First-principles data

formula & case & functional & remark & longitudinal sound speed along c at open circuit [km/s] \\
\hline
Mg and Nb co-doped wurtzite GaN (4.17% and 2.08% of cation sites, respectively) & stress-free, one quasi-random Ga45Mg2NbN48 cell & DFT (LDA) & not checked against measurements & 7.96 \\